Simulation summary

RhSc₂Si₂ (space group Immm) / r2SCAN / net magnetic moment 0.0 μB per atom
C₆H₁₂PON₃ (space group R3m) / r2SCAN+D4 / net magnetic moment 0.0 μB per atom
C15 Ir₂Ca / r2SCAN / net magnetic moment 0.1 μB per atom
VPSe₃ (space group C2/m) / r2SCAN / net magnetic moment 0.0 μB per atom
MgCe₂Ge₂ (space group P4/mbm) / r2SCAN (remark: the magnetic order is undecided) / net magnetic moment 0.4 μB per atom
Rb3NiO3 (space group P42nm) / r2SCAN / net magnetic moment 0.4 μB per atom
MnFr₂TeO₆ (space group C2/m) / r2SCAN+U / net magnetic moment 0.0 μB per atom
NiCuLa₂O₆ (space group R-3) / r2SCAN / net magnetic moment 0.1 μB per atom
ScSi (space group Pm-3m) / r2SCAN / net magnetic moment 0.0 μB per atom
Co₃YH₂ (space group R-3m) / r2SCAN / net magnetic moment 0.6 μB per atom
Sn₂Cu₅Te₇ (space group C2) / PBE / net magnetic moment 0.0 μB per atom
double perovskite TaLuSr₂O₆ / HSE06 / net magnetic moment 0.0 μB per atom